When Pd2Cu13 in P-1 (+3% biaxial strain in the (001) plane, other dimensions held) is calculated with DFT-HSE06, the theoretical bandgap is 0.0 eV.

When Ta5VCo10 in Immm (+3% biaxial strain in the (001) plane, other dimensions held) is calculated with PET-OMat-S (machine-learned potential), the elastic strain energy is 34.02 meV per atom and the ⟨σ∥⟩ (tension positive) is 13.18 GPa.

When LiH4PCO3 in P21/c (+2.4% uniaxial strain along [010]) is calculated with rVV10, the conduction-band effective mass is 0.60 m_e.

We ran DFT-HSE06 on orthorhombic GeSi2Sn3 in C222, no. 21 and found that its volume per atom is 28 Å3/atom.

We ran DFT-r2SCAN on MgCdCu3Sn in P63mc and found that its formation enthalpy is 0.0 eV atom⁻¹.

When monoclinic Ag2F14Hf2Zn in C2/m, no. 12 (at 2.5 GPa) is calculated with DFT-PBEsol, the conduction-band effective mass is 1.45 m_e.

When orthorhombic titanium monoselenide in Pnma, no. 62 (-3.6% biaxial strain in the (001) plane, other dimensions held) is calculated with DFT-PBEsol, the theoretical bandgap is 0.0 eV.

We ran DFT-r2SCAN on Nb5CrMn4 in P4/mmm and found that its D(E) averaged from about 0.2 eV below to about 0.2 eV above EF is 0.418 states/eV per atom, its spin polarisation near the Fermi level is -31.94 % and its largest on-site spin moment is 0.806 μ_B.

We ran GW (G0W0 from PBE) on hexagonal lithium nitride in P6/mmm, no. 191 (+2.4% biaxial strain in the (0001) plane, other dimensions held) and found that its theoretical minimum direct band gap is 1.901 eV.

We ran RPA@PBEsol on tetragonal MoNb2Ni in P4/mmm, no. 123 (remark: doubtful: it includes the strain energy of another functional's geometry) and found that its formation enthalpy is -0.1 eV atom⁻¹.

We ran DFT-PBEsol on PtNi4 in I4/mmm (spins ferromagnetic) and found that its volume per atom is 11 Å3/atom.

In experiments on Cd2GeO4 (amorphous), the electron mass is 0.33 m_e. We ran DFT-r2SCAN on tetragonal cadmium orthogermanate in I4/mmm, no. 139 and found that its conduction-band effective mass is 0.19 m_e.

We ran DFT (LDA) on SnPbC2 in P3m1 and found that its theoretical bandgap is 0.0 eV.

When rhombohedral AlC3Ti5V in R3m, no. 160 (-0.5% uniaxial strain along [0001]) is calculated with DFT-PBEsol, the D(E) averaged from about 0.2 eV below to about 0.2 eV above EF is 0.619 states/eV per atom and the largest on-site spin moment is 0.010 μ_B.

When orthorhombic CaHg3STe3 in Amm2, no. 38 is calculated with DFT-PBEsol, the volume per atom is 34 Å3/atom.

Experimentally, CaO (Fm-3m) has a density of 3.32 g/cm³ (293 K, approximate). When hexagonal quicklime in P63/mmc, no. 194 is calculated with DFT-r2SCAN, the crystallographic density Dx is 3.356 g/cm³, the ⟨dNN⟩ is 2.406 angstrom, the a is 3.318 angstrom, the cell length c is 5.821 angstrom and the average nearest-neighbor distance at the 6-coordinate Ca site is 2.406 angstrom.

When cubic Ga3N4Sc in P-43m, no. 215 (on the lattice of ScAl3N4) is calculated with r²SCAN0, the theoretical bandgap is 5.1 eV.

We ran DFT-r2SCAN on orthorhombic Ag2AsCs4Sb in Amm2, no. 38 and found that its volume per atom is 40 Å3/atom.

We ran DFT-HSE06 on Mo2Ag2NiAl3 in P4mm and found that its volume per atom is 15 Å3/atom.

When rhombohedral CaO8Rb2Se2 in R-3m, no. 166 (-0.75% biaxial strain in the (0001) plane) is calculated with TASK, the theoretical minimum direct band gap is 5.917 eV.

We ran rev-vdW-DF2 on VNbO4 in P-4m2 (remark: doubtful: it includes the strain energy of another functional's geometry) and found that its formation enthalpy is -2.5 eV atom⁻¹.

We ran MACE-MPA-0+D3(BJ) (machine-learned potential) on orthorhombic Ba3SeSi in Imma, no. 74 and found that its volume per atom is 42 Å3/atom.

We ran r²SCAN+rVV10 on monoclinic molybdenum oxydibromide in C2/m, no. 12 (at 6 GPa) and found that its a is 12.69 angstrom, its unit-cell parameter b is 3.738 angstrom, its cell length c is 6.695 angstrom, its crystallographic density Dx is 5.907 g/cm³, its ⟨dNN⟩ is 2.207 angstrom and its minimum first-shell distance around O is 1.869 angstrom.

When trigonal BeCaHSb in P3m1, no. 156 is calculated with WC, the conduction-band effective mass is 0.52 m_e.